First-principles data

Calculations on NbGe2O6 (P-31m, No. 162) with PBEsol+DMFT yield a long-time d-shell moment in the paramagnet (maximum over sites) of 0.721 Bohr magnetons, a maximum short-time (τ = 0) d-shell moment of 1.483 Bohr magnetons and a mass enhancement m*/m of 2.549.
With r2SCAN meta-GGA, we obtain for Ca2ScBiO6 (calcium scandium bismuth oxide) (Fm-3m, No. 225) (lattice parameters set to Sr2ScBiO6 values) a theoretical E_gap of 2.65 eV.
Calculations on Zr3SiAs (Cmcm) with PET-OMat-S (machine-learned potential) yield a formation energy from the elements of -0.78 eV atom⁻¹.
Calculations on TaNbCr2Co2 (Imm2) with PET-OMat-S (machine-learned potential) yield a lowest ω_opt(Γ) (< 0 if imaginary) of 106.7 1/cm.
With PET-OMat-S (machine-learned potential), we obtain for intermetallic CoPt2Pd (P4/mmm, No. 123) a Hill-averaged shear modulus G_H of 77.77 GPa, a Hill-averaged Young's modulus of 205.4 GPa, a C11 of 347.8 GPa, a C12 of 96.16 GPa, a C13 of 144.8 GPa and a C33 of 256.1 GPa.
With DFT (PBEsol), we obtain for intermetallic Cu2SnBi (P-3m1, No. 164) (ordered P-3m1 structure with 50% unlike-atom pairs) a DOS within ~0.4 eV of E_F of 0.379 states/eV per atom.
With r2SCAN meta-GGA, we obtain for Zr2HfWN4 (zirconium hafnium tungsten nitride) (C2/m, No. 12) a formation energy from the elements of -1.52 eV atom⁻¹.
With rev-vdW-DF2, we obtain for YClAt2 (R3m, No. 160) (lattice parameters set to LaClAt2 values) a m_h* (harmonic average over directions) of 0.499 m_e.
With AM05, we obtain for Y3TiO (yttrium titanium oxide) (Pm-3m, No. 221) a DOS within ~0.2 eV of E_F of 1.320 states/eV per atom, a spin polarization around the Fermi energy of 5.20 % and a highest spin magnetic moment among all atomic sites of 0.469 Bohr magnetons.
Calculations on intermetallic NiAl2 (C2/m, No. 12) ((100) in-plane biaxial strain of +0.75%) with PET-MAD-S 1.6 (machine-learned potential) yield a mean atomic volume of 13.4 Å³/atom.
Calculations on intermetallic Y2Pd4In3 (P-3m1, No. 164) with HSE06 hybrid DFT yield a theoretical E_gap of 0.00 eV.
Calculations on RbMoO3Cl (P21/m, No. 11) with DFT (PBEsol) (remark: doubtful: it relaxed to a cell whose proportions differ from the given one's by over 8%) yield a formation energy from the elements of -1.85 eV atom⁻¹.
Calculations on intermetallic Ru2Ni3Ag3 (Pmm2, No. 25) with DFT (PBEsol) yield a mean atomic volume of 13.7 Å³/atom.
Calculations on C3H9ClSi (P21/m, No. 11) (applied [001]–[010] shear of +1.8%) with r2SCAN meta-GGA yield a theoretical E_gap of 6.41 eV.
With GFN1-xTB (tight binding), we obtain for GeSi2 (P-3m1) (+2.4% biaxial strain in the (0001) plane) a theoretical direct gap E_g,dir of 0.529 eV.
Calculations on Cd2Ge3 (cadmium germanide) (C2/m, No. 12) with PET-OMat-S (machine-learned potential) (remark: without LO-TO splitting) yield a maximum zone-center phonon frequency (no LO-TO splitting) of 184 1/cm.
With HSE06 hybrid DFT, we obtain for Mg2La2Sb2As (I4/mmm) a theoretical E_gap of 0.00 eV.
With r2SCAN meta-GGA, we obtain for Sc4Fe (I4/m) (+3% uniaxial strain along [001]) a theoretical E_gap of 0.00 eV.
Calculations on intermetallic ScNiGa (P-62m, No. 189) (-1.5% strain applied along the [1-100] axis) with PET-OMat-S (machine-learned potential) yield a mean atomic volume of 15.6 Å³/atom.
With r2SCAN meta-GGA, we obtain for Zn2HgSe2Te (Cm, No. 8) a theoretical direct gap E_g,dir of 0.709 eV.
Calculations on C18H16N4O2 (P-1) with DFT-LDA yield a theoretical direct gap E_g,dir of 1.547 eV.
Calculations on RuSi (Fm-3m) with r2SCAN meta-GGA yield a ρ of 7.476 g/cc, a mean nearest-neighbour distance of 2.430 Å, a length of lattice vector a of 4.860 Å and a closest interatomic contact involving ruthenium of 2.430 Å. Experimentally, RuSi (cubic) has a density of 8.3 g/cm³ (from unit cell size, the other of two cubic modifications, X-ray powder diffraction).
With DFT (PBEsol), we obtain for intermetallic Ti3W2Rh (P4/mmm, No. 123) a theoretical E_gap of 0.00 eV.
With HSE06 hybrid DFT, we obtain for InS (Pnnm) (+1% uniaxial strain along [001]) a largest In–ligand distance in the first coordination shell of 2.804 Å and an avg. transverse strain ε_T of -0.273 %.